Calculations on a neutral Au-site vacancy (V_Au) in Au2ZnF8 in P21/c (μ_Au at the Au-rich limit) with r2SCAN yield an E_form of 5.87 eV.

Calculations on Np2UNa3N6 in C2/m with r2SCAN yield a ΔE_hull of 22 meV/atom.

Calculations on the rhombohedral GeSb2Te4 (0001)/rock-salt KF (100) heterojunction with r2SCAN+rVV10 with HSE06 band edges (remark: this method missed its lab check) yield a ΔEc (film relative to the substrate) of -4.78 eV.

Calculations on AgMnY2 in P4/mmm with r2SCAN + SOC yield a MCA constant of -0.17 MJ/m³ and a magnetocrystalline anisotropy (MCA) of -0.10 meV per magnetic atom.

Calculations on RbCrS2O8 in P-3 (absolute temperature 600 K) with r2SCAN+U yield a frequency ω at which the normalized cumulative κL reaches 50% of 93 cm^-1 and a frequency ω at which the normalized cumulative κL reaches 90% of 1108 cm^-1.

With HSE06, we obtain for the C–Ba complex (C_O–Ba_Hf) in m-HfO2 a total magnetization for charge state q = +1 of 1 μ_B.

Calculations on GaN with an a-Al0.8Si0.2O1.6 overlayer with r2SCAN (remark: a learned potential made the glass) yield a density of the dielectric of 2.727 g/cm³ and an electronic dielectric constant of the gate insulator of 2.516.

Calculations on MnAt2 in P-3m1 with r2SCAN + SOC yield a MCA constant of 0.23 MJ/m³ and a magnetocrystalline anisotropy (MCA) of 0.16 meV per magnetic atom.

With r2SCAN + SOC, we obtain for electrons in Ge4As2Te7 in R-3m (remark: The undoped crystal's own electrons and holes change the coefficient by 10 μV/K or more up to 10¹⁹ per cm³ at 300 K, up to 10²⁰ at 600 K and up to 10²⁰ at 900 K, and the second set's often at heavier doping and lower temperature too. Those values, of which some even have their sign reversed, hang on the gap, and on giving electrons and holes the same relaxation time. r2SCAN can close a real gap) a (PF/τ)_max (300 K) of 19 ×10¹⁰ W/(m K² s).

With r2SCAN + SOC, we obtain for PtNiMn2Sb2 in R3m a μ_orb of Pt (spins ∥ c) of -0.006 μ_B and a Pt orbital moment for magnetization along the a axis of 0.005 μ_B.

Calculations on TcHg2Br8 in C2/m with r2SCAN+rVV10 shifted to the HSE06 gap yield a theoretical blueshift of the absorption onset from the bandgap of 0.06 eV.

With HSE06 + SOC, we obtain for InBi3S6 in R3m an undoped electrical conductivity over relaxation time along the c axis at 600 K of 0.00044 ×10¹⁸ per Ω m s and an undoped electrical conductivity over relaxation time along the c axis at 900 K of 0.0076 ×10¹⁸ per Ω m s.

Calculations on a Tm substitutional on Ga in α-Ga$_{2}$O$_{3}$ in R$\bar{3}$c, no. 167 (defect formation energy minimized over growth conditions) with r2SCAN with HSE06 band edges yield an E_f(q = +2, EF = E_VBM) of 0.95 eV.

With r2SCAN+U, we obtain for BaFe2P2O8 in P1 a phonon contribution to the entropy (T = 50 K) of 18 J/(mol K) and a phonon contribution to the entropy (T = 1000 K) of 577 J/(mol K).

Calculations on C20H18FeO in P21 with r2SCAN+rVV10 yield a mean net atomic charge of H from Bader analysis of 0.05 e.

Calculations on the 193Ir Mössbauer spectrum of IrFe8 in I4/mmm with r2SCAN yield a quadrupole splitting ΔEQ of Ir of 0.49 mm/s, a principal EFG component Vzz at the Ir site of 3.20 ×10²¹ V/m² and an Ir-site field-gradient asymmetry parameter of 0.00.

With r2SCAN, we obtain for Al3PtCa2 in R-3m a principal EFG component Vzz at the Pt site of 0.84 ×10²¹ V/m² and a Pt-site field-gradient asymmetry parameter of 0.00.

Calculations on Ga2Ir2Co2FeTi in P-4m2 with r2SCAN + SOC yield a Co orbital moment for magnetization along the a axis of 0.021 μ_B.

With r2SCAN + SOC, we obtain for CuPt2Rh in R-3m a μ_orb of Rh (spins ∥ c) of 0.029 μ_B, a μ_orb of Pt (spins ∥ c) of 0.023 μ_B, a Rh orbital moment for magnetization along the a axis of 0.025 μ_B and a Pt orbital moment for magnetization along the a axis of 0.039 μ_B.

Calculations on HfP2S6 in Fdd2 with r2SCAN+rVV10 and r2SCAN yield an e⁻ polaron eff. mass of 2.5 m₀ and a hole polaron effective mass of 2.9 m₀.

With r2SCAN with HSE06 band edges, we obtain for N on O's site in Ge3O4 in P42/mbc (site 8h at 0.1 0.62 0, in the growth that favours it most) (remark: further charges may be stable) a defect formation enthalpy with the Fermi energy at midgap of 0.88 eV.

Calculations on holes in Zn4CdS5 in P3m1 with r2SCAN + SOC yield a thermopower at 900 K for a doping level of 1e+18 cm⁻³ of 638 uV/K, a thermopower at 900 K for a doping level of 1e+19 cm⁻³ of 440 uV/K, a thermopower at 900 K for a doping level of 1e+20 cm⁻³ of 245 uV/K and a thermopower at 900 K for a doping level of 1e+21 cm⁻³ of 105 uV/K.

With r2SCAN, we obtain for Sr8RhAu2In in P2/m a Rh-site field-gradient asymmetry parameter of 0.02, a principal EFG component Vzz at the Au site of 6.01 ×10²¹ V/m², an Au-site field-gradient asymmetry parameter of 0.17, a magnitude of the Au quadrupole coupling constant of 79.5 MHz and a position of the highest-frequency peak in the gold NQR spectrum of 39.9 MHz.

Calculations on Ir2Rh3Ni3 in C2/m with r2SCAN + SOC yield a MCA constant of 0.89 MJ/m³, a magnetocrystalline anisotropy (MCA) of 0.14 meV per magnetic atom, a μ₀H_K of 5.4 T, a magnetic hardness parameter κ of 2.54 and a BH_max limit of 35 kJ/m³.

Calculations on Ir2Rh2Ni in Immm with r2SCAN + SOC yield a μ_orb of Ni (spins ∥ c) of 0.009 μ_B, a μ_orb of Rh (spins ∥ c) of 0.005 μ_B, a μ_orb of Ir (spins ∥ c) of 0.005 μ_B, a Ni orbital moment for magnetization along the b axis of 0.023 μ_B, a Rh orbital moment for magnetization along the b axis of 0.005 μ_B and an Ir orbital moment for magnetization along the b axis of 0.012 μ_B.

With r2SCAN, we obtain for AlCuS2 in P-4m2 (remark: signs depend on the cell's orientation) a linear EO (Pockels) coefficient r51 of -0.17 pm/V.

Calculations on Ru4FeTa5 in P4/mmm with r2SCAN + SOC yield a MCA constant of 0.69 MJ/m³ and a magnetocrystalline anisotropy (MCA) of 0.67 meV per magnetic atom.

With r2SCAN, we obtain for Al10Mn in Fd-3m a T_Curie of 502 K, a TMF of 664 K, a TCW of 664 K and a magnon band width of 244 meV.

With r2SCAN + SOC, we obtain for holes in Sn2Sr3Ba in Pmc21 (remark: The undoped crystal's own electrons and holes change the coefficient by 10 μV/K or more up to 10¹⁹ per cm³ at 600 K and up to 10²⁰ at 900 K, and the second set's often at heavier doping and lower temperature too. Those values, of which some even have their sign reversed, hang on the gap, and on giving electrons and holes the same relaxation time. r2SCAN usually makes a gap too narrow) a thermopower at 900 K for a doping level of 1e+19 cm⁻³ of 50 uV/K.

Calculations on Ti3Mn2Pt in P4/mmm with r2SCAN yield a ΔE_hull of 15 meV/atom.

With r2SCAN + SOC, we obtain for Sr6P3N in R-3 (remark: The undoped crystal's own electrons and holes change the coefficient by 10 μV/K or more up to 10¹⁸ per cm³ at 900 K, and the second set's often at heavier doping and lower temperature too. Those values hang on the gap, and on giving electrons and holes the same relaxation time. r2SCAN usually makes a gap too narrow; The holes are so heavy that they may hop rather than move in bands, which the calculation assumes) an undoped conductivity σ along lattice vector a divided by scattering time τ at 600 K of 0.00012 ×10¹⁸ per Ω m s and an undoped electrical conductivity over relaxation time along the c axis at 600 K of 0.00013 ×10¹⁸ per Ω m s.

With r2SCAN + SOC, we obtain for GaFe5P in P4/mmm a μ_orb of Ga (spins ∥ c) of -0.002 μ_B and a Ga orbital moment for magnetization along the a axis of -0.001 μ_B.